## thermal ALD of CoSi2 on Si-terminated CoSi2(111) using Co2(CO)8 and then SiH3CH3, doses: 10 Pa for 2 s then 100 Pa for 10 s, with 5 s purges
a mean-field microkinetic model on optB88-vdW//rev-vdW-DF2 (worse than guessing on published processes) results
remark: this model missed its lab check; growth from the precursor alone may be false; the model has no sink for the precursor's carbon, so any that stays limits growth; saturation is unsure, as dense layers rebuild the surface; no growth of CoSi2, with solid C favoured; that may be false, as this functional puts deposition too far uphill
net growth per cycle (GPC) of Co at 100 °C: 0.00 atoms/nm²
net growth per cycle (GPC) of Si at 100 °C: 0.00 atoms/nm²
net growth per cycle (GPC) of Co at 200 °C: 0.00 atoms/nm²
net growth per cycle (GPC) of Si at 200 °C: 0.00 atoms/nm²

## Co(CH2CHCH2)(CO)3/SiH4 thermal ALD of CoSi (Co(CH2CHCH2)(CO)3 dosed first) on Co/Si-terminated CoSi(100), doses: 10 Pa for 2 s then 100 Pa for 10 s, with 5 s purges
a mean-field microkinetic model on RPBE//rev-vdW-DF2 (worse than guessing on published processes) results
remark: this model missed its lab check; growth from the precursor alone may be false; the model has no sink for the precursor's carbon, so any that stays limits growth; no growth of CoSi, with solid C favoured; that may be false, as this functional puts deposition too far uphill
net growth per cycle (GPC) of Co at 200 °C: 0.082 atoms/nm²
net growth per cycle (GPC) of Si at 200 °C: 0.17 atoms/nm²

## Co growth on Co(0001) by thermal ALD, half-cycle A: Co2(CO)8, half-cycle B: H2O, doses: 10 Pa for 2 s then 100 Pa for 10 s, with 5 s purges
a mean-field microkinetic model on RPBE//rev-vdW-DF2 (worse than guessing on published processes) results
remark: this model missed its lab check; the model has no sink for the precursor's carbon, so any that stays limits growth; unlimited, CVD-like growth from an endless supply of gas
net growth per cycle (GPC) of Co at 100 °C: 2300 atoms/nm²
net growth per cycle (GPC) of Co at 200 °C: 110000 atoms/nm²
net growth per cycle (GPC) of Co at 300 °C: 170000 atoms/nm²
net growth per cycle (GPC) of Co at 400 °C: 140000 atoms/nm²